DFT results

isolated TiO2(001) slab of 4 cation planes built from the α-PbO2-like Pbcn phase, hkl relative to a 4.5 Å × 5.5 Å × 4.9 Å cell, unpassivated
functional: r2SCAN+rVV10
remark: not checked against measurements
surface stress along the cell's 4.54 Å edge (positive if tensile): 0.25 N/m
surface stress perpendicular to the cell's 4.54 Å edge (positive if tensile): 0.32 N/m
magnitude of the shear surface stress along the cell's 4.54 Å edge: 0.01 N/m